BaSrMg2In2 in P-3m1 by r2SCAN => mean Bader basin volume (Ba) 33.6 Å³, mean Bader basin volume (Sr) 21.1 Å³, mean Bader basin volume (Mg) 14.7 Å³, mean Bader basin volume (In) 56.8 Å³